Computed values

At the r²SCAN level, substitutional N on the O site in theta-Al₂O₃ [C2/m] (O site with 3 Al ligands, mean bond length 1.83 Å, net spin moment 1 μB when the charge is +2 and 0 μB when it is +1, metastable geometry at charge +1) (remark: such barriers missed their lab check, and real ones can be far lower) shows a classical capture barrier from the configuration-coordinate curves (electron capture at charge +2) of 2.12 eV.